Calculated properties

Within r2SCAN with HSE06's shift, amorphous Ga44Zn35Ge21 oxide (remark: a learned potential made the glass) is found to have a n at 633 nm of 1.893.
Within r2SCAN with HSE06's shift, amorphous Sn50Si28Ga22 oxide (remark: a learned potential made the glass) is found to have a n at 633 nm of 1.858.
Within r2SCAN with HSE06's shift, Sn0.55Zn0.45O1.55 glass (remark: a learned potential made the glass) is found to have a n at 633 nm of 2.088.
Within r2SCAN with HSE06's shift, Si0.58C0.37H0.05 glass (density 2.605 g/cm³) (remark: a learned potential made the glass; this method failed a lab check: refractive index) is found to have a n at 633 nm of 3.170.
Within r2SCAN with HSE06's shift, Si0.36N0.28C0.2H0.16 glass (density 2.019 g/cm³) (remark: a learned potential made the glass; this method failed a lab check: refractive index) is found to have a n at 633 nm of 1.977.
Sn0.58Zn0.34Zr0.08O1.66 glass was studied in r2SCAN with HSE06's shift (remark: a learned potential made the glass), where its n at 633 nm equals 2.080.
Si0.84Ba0.06B0.05La0.05OxNy glass (N/(N+O) = 0.22) was studied in r2SCAN with HSE06's shift (remark: a learned potential made the glass), where its n at 633 nm equals 1.650.
Sn0.52In0.37Zn0.11O1.705 glass was studied in r2SCAN with HSE06's shift (remark: a learned potential made the glass), where its n at 633 nm equals 2.098.
Within r2SCAN with HSE06's shift, In0.44Ge0.24Si0.19Sn0.13O1.78 glass (remark: a learned potential made the glass) is found to have a n at 633 nm of 1.911.
Within r2SCAN with HSE06's shift, Ga0.38Zn0.34Ge0.28O1.47 glass (remark: a learned potential made the glass) is found to have a n at 633 nm of 1.857.
amorphous Zn65Sn20Ga15 oxide was studied in r2SCAN with HSE06's shift (remark: a learned potential made the glass), where its n at 633 nm equals 2.037.
Within r2SCAN with HSE06's shift, Ga0.79Ge0.21O1.605 glass (remark: a learned potential made the glass) is found to have a n at 633 nm of 1.850.